Simulation summary

1. Cd2HgZnSe4 (space group Cm), biaxial ε_∥ = +0.8%, (001) plane: hybrid DFT (HSE06) calculated minimum vertical band gap 1.086 eV, strain energy per atom 0.728 meV/atom, ⟨σ_∥⟩ (tension positive) 0.528 GPa
2. CaAg2GeS4 (space group I222), under uniaxial strain of +0.75% in the [100] direction: DD-RSH-CAM calculated minimum vertical band gap 2.301 eV
3. TiZr2S3Se3 (space group P3m1): HSE06+D3(BJ) calculated minimum vertical band gap 1.095 eV
4. InCuSnS3 (space group P21/m): hybrid DFT (HSE06) calculated minimum vertical band gap 1.622 eV, hole effective mass m_h* harmonically averaged over directions 0.566 mₑ